{"compound": "triclinic InAu2AsTe4", "space_group": "P1", "method": "HLE17", "average electron effective mass [m_e]": 0.36}
{"compound": "trigonal SrMgO2", "space_group": "P3_121", "method": "vdW-DF3-opt2", "average electron effective mass [m_e]": 0.39}
{"compound": "triclinic BeCdGeS3O", "space_group": "P1", "method": "r2SCAN meta-GGA", "average electron effective mass [m_e]": 0.26}
{"compound": "monoclinic ordered Ca2MgS0.5Se2.5", "space_group": "C2/m", "method": "DFT (PBEsol)", "remark": "doubtful", "average electron effective mass [m_e]": 0.40}
{"compound": "orthorhombic In2SiGeO7", "space_group": "Imma", "method": "DFT (PBEsol)", "average electron effective mass [m_e]": 0.23}
{"compound": "tetragonal ordered Sc0.5Ga0.25Al0.25N", "space_group": "P4/mmm", "method": "DFT (PBEsol)", "average electron effective mass [m_e]": 0.29}
{"compound": "cubic Sr2AlVO6", "space_group": "Fm-3m", "method": "DFT-LDA", "remark": "doubtful", "average electron effective mass [m_e]": 1.12}
{"compound": "CsLiSe", "space_group": "P4/nmm", "method": "rSCAN", "remark": "doubtful", "average electron effective mass [m_e]": 0.66}
{"compound": "monoclinic Tl2InH3F6", "space_group": "C2/m", "method": "DFT-LDA", "average electron effective mass [m_e]": 0.54}
{"compound": "Rb2SrCdCl6", "space_group": "Fm-3m", "method": "PBEsol+D3(BJ)", "average electron effective mass [m_e]": 0.37}
{"compound": "cubic RbPN2", "space_group": "Fd-3m", "method": "DFT (PBEsol)", "average electron effective mass [m_e]": 0.44}
{"compound": "rhombohedral NaZnSeH", "space_group": "R-3m", "method": "PBEsol+D3(BJ)", "average electron effective mass [m_e]": 0.18}
{"compound": "tetragonal K2Ca2SbBi", "space_group": "P4mm", "method": "SCAN", "average electron effective mass [m_e]": 0.22}
{"compound": "trigonal CdBe5S4Te2", "space_group": "P3m1", "method": "HSE06 hybrid DFT", "average electron effective mass [m_e]": 0.48}
{"compound": "trigonal H2As2ZrO6", "space_group": "P-3", "method": "rVV10", "average electron effective mass [m_e]": 0.62}
{"compound": "PbGaAlO4", "space_group": "P4/nbm", "method": "DFT (PBEsol)", "remark": "doubtful", "average electron effective mass [m_e]": 0.68}